Calculated properties

interstitial O near the interface of SiO₂ on the polar faces of 4H-SiC, 0.4 Å into the amorphous SiO2 from interface 2, the C face, (000-1), of 4H-SiC against SiO2, bonded to 1 C + 1 Si at charge +1, bonded to 3 Si at charge -2 / HSE (remark: one site in one model; this method missed its lab check) / isotropic O-17 hyperfine coupling of the atom with the most spin (charge state +1): -26.5 MHz